First-principles data

## Mg3ZnO4 (C2/m), -2.4% biaxial strain in the (001) plane
DFT (PBEsol) results
remark: doubtful
harmonic mean of the directional hole effective masses: 1.473 m₀

## Ga3P2N (Cmc21), +1.6% uniaxial strain along [001]
vdW-DF-cx results
harmonic mean of the directional hole effective masses: 0.284 m₀
strain energy: 2.746 meV atom⁻¹
uniaxial stress σ (positive in tension): 3.131 GPa

## SnSi4Ge5 (Cm)
GFN1-xTB (tight binding) results
remark: doubtful: the gap is so narrow that the bands may be inverted
harmonic mean of the directional hole effective masses: 0.117 m₀

## SnBr4 (tin tetrabromide) (P21/c), at 2 GPa
r2SCAN+D3(BJ) results
harmonic mean of the directional hole effective masses: 0.926 m₀

## Zn2HfSnO6 (P21/c)
DFT (PBEsol) results
harmonic mean of the directional hole effective masses: 1.417 m₀

## MgAl2HfO6 (Pmma), Pmma order with 67% unlike pairs
DFT (PBE) results
harmonic mean of the directional hole effective masses: 1.211 m₀
max. Γ phonon freq. (computed cell): 762.4 1/cm
energy relative to the Imm2 ordering: 1.226 meV atom⁻¹

## TiSiC2 (P3m1)
DFT (PBEsol) results
harmonic mean of the directional hole effective masses: 1.577 m₀

## SnSi6C7 (R3m), +1% biaxial strain in the (0001) plane
r2SCAN meta-GGA results
harmonic mean of the directional hole effective masses: 0.611 m₀
strain energy: 3.641 meV atom⁻¹
mean in-plane stress (negative in compression): 5.269 GPa

## Mg2GeO4 (magnesium orthogermanate) (Fd-3m), +2% biaxial strain in the (110) plane
DFT (PBEsol) results
remark: doubtful
harmonic mean of the directional hole effective masses: 0.913 m₀

## KLaZr2O6 (Pmma), +0.75% biaxial strain in the (001) plane
DFT (PBE) results
remark: doubtful
harmonic mean of the directional hole effective masses: 2.406 m₀

## CdInAlO4 (Imma), +3% biaxial strain in the (001) plane
DFT-LDA results
harmonic mean of the directional hole effective masses: 1.320 m₀

## Ca2BiTaO6 (Pmm2)
DFT (PBEsol) results
remark: doubtful
harmonic mean of the directional hole effective masses: 1.099 m₀